Calculated properties

Crystal  Symmetry  System  Theory  Result
tetragonal CdPt2Cr  P4/mmm, No. 123  -  PET-OMat-S (machine-learned potential)  energy of formation -0.25 eV per atom
vacancy-ordered double perovskite Rb2SeBr6  Fm-3m  at 8 GPa  r2SCAN  hole mass (harmonic mean over directions) 1.011 m_e
tetragonal Ca3PClBr2  P4/mmm, No. 123  cell parameters taken from Ca3AsClBr2  optB88-vdW  hole mass (harmonic mean over directions) 0.408 m_e
hexagonal NiYGe  P63/mmc, No. 194  -  r2SCAN  energy of formation -0.82 eV per atom
HfNi7  P-6m2  +1.2% shear strain between [1-100] and [0001]  PBEsol  mean distance to the nearest neighbour 2.459 Å; shortest distance from Ni to its first shell of neighbours 2.393 Å; longest distance from Ni to its first shell of neighbours 2.683 Å
monoclinic C6H6Se4  P21, No. 4  -  HSE06+D3  volume 14.8 Å³ per atom
trigonal ordered Hf0.25Zr0.75Sb0.5P0.5  P3m1, No. 156  biaxially strained by -1% in the (10-10) plane  HSE12s+SOC  density of states within about 0.2 eV of the Fermi level 0.191 states/eV per atom
Au8Zn2Ga  C2/m  -  MACE-MPA-0 (machine-learned potential)  volume 17.5 Å³ per atom